Computed values

r2SCAN gives ordered MnGa0.5Al0.5Pb (P4mm) (same cell size and shape as Mn2GaAlSn2) a magnetic moment of 1.09 μB/atom. HSEsol predicts that BaFe2TiO6 (R3) (+2% uniaxial strain along [0001]) has a magnetic moment of 0.00 μB/atom. PBE+U predicts that BaMnO4Sc (Pnma) has a magnetic moment of 0.00 μB/atom. PBE predicts that K4Ni7Si2 (R-3m) has a magnetic moment of 0.03 μB/atom. PBEsol predicts that Mn2SeTe (Cm) (+2% biaxial strain in the (010) plane, other dimensions held) has a magnetic moment of 0.00 μB/atom. PBE+U gives PtFe3Mn4O12 (P-1) a magnetic moment of 0.10 μB/atom. PBEsol predicts that Cd2MnO4Zn (P3m1) has a magnetic moment of 0.60 μB/atom. WC predicts that SbSmTe (P4/nmm) (applied [110]–[001] shear of +0.75%) has a magnetic moment of 1.78 μB/atom. PBE+U gives Cr3Fe4O12Sr (Im-3) a magnetic moment of 0.50 μB/atom. vdW-DF-C09 gives TiVO4 (I-4m2) (started as Imm2) a magnetic moment of 0.15 μB/atom. PBE gives B2Co4MnSi (I4/mcm) a magnetic moment of 0.56 μB/atom. r2SCAN predicts that Mg2Mn9O16Zn (C2) has a magnetic moment of 0.18 μB/atom. PBE predicts that MnFe2 (Fmmm) has a magnetic moment of 1.66 μB/atom. rev-vdW-DF2 predicts that CFeO2Pb (P4/mmm) has a magnetic moment of 0.31 μB/atom. PBE predicts that BiMn2O6Sc (R3) (biaxial ε∥ = -0.8%, (0001) plane) has a magnetic moment of 0.80 μB/atom. HSE03 gives O6RuSr2Ta (P4/mmm) a magnetic moment of 0.11 μB/atom. PBE+U predicts that Rb4MnCu3F12 (Amm2) has a magnetic moment of 0.18 μB/atom. PBEsol predicts that cubic AlO4V2 (Fd-3m symmetry before optimization) has a magnetic moment of 0.15 μB/atom. r2SCAN gives Ca4Fe2O8Sr (I4/mmm) a magnetic moment of 0.00 μB/atom. rSCAN predicts that Mo3VS4Se4 (P3m1) has a magnetic moment of 0.08 μB/atom. PBEsol predicts that ordered VTa0.5Nb0.5O4 (C2/m) has a magnetic moment of 0.30 μB/atom. r2SCAN predicts that Co2CuFe (P4/mmm) (same cell size and shape as FeCo2Pd) has a magnetic moment of 1.64 μB/atom. rev-vdW-DF2+U gives BaMnSb2 (I-4m2) (at 8 GPa) a magnetic moment of 0.00 μB/atom. PBE gives GdN (Fm-3m) (at 8 GPa) a magnetic moment of 3.50 μB/atom. In experiments on GdN (Fm-3m) at ambient pressure, the saturation moment per atom is 3.3 μB (0 K).